Within r²SCAN+rVV10, the reaction NMe2* → NMe* + CH3* (ligand's decomposition on a metal; following HNMe2 → NMe2* + H) on clean Cu(111) (A = 0.88 nm² per surface cell) is found to have a R(N-C) in the transition-state geometry, bond broken of 2.08 Å and a minimum possible magnitude of the imaginary frequency at the saddle point of 476 cm-1.